Calculated properties

HfZr2Ru3 (space group #164)
functional: PET-MAD-S 1.6 (machine-learned potential)
energy of formation: -0.8 eV/atom

Ni2B (space group #225)
functional: OFR2
remark: doubtful: it includes the strain energy of another functional's geometry
energy of formation: -0.3 eV/atom
experiment: Ni2B (tetragonal, I4/mcm): formation enthalpy = -63.8 kJ/mol (298 K)

AuIn (space group #194)
functional: DFT (r2SCAN)
energy of formation: -0.3 eV/atom
experiment: AuIn (phase not stated): formation enthalpy = -10.8 kcal/mol (298.15 K)

KP (space group #19)
functional: MS-PBEl
remark: doubtful: it includes the strain energy of another functional's geometry
energy of formation: -0.4 eV/atom

Hf4CN3 (space group #123)
functional: r2SCAN+D3(BJ)+SOC
remark: doubtful: it includes the strain energy of another functional's geometry
energy of formation: -1.8 eV/atom

SrPtPoO6 (space group #149)
functional: DFT (r2SCAN)
energy of formation: -1.4 eV/atom

ScBiS2 (space group #15)
functional: PET-OMat-S (machine-learned potential)
energy of formation: -1.2 eV/atom

CaIn2Te3S (space group #5)
functional: hybrid DFT (HSE06)
energy of formation: -0.8 eV/atom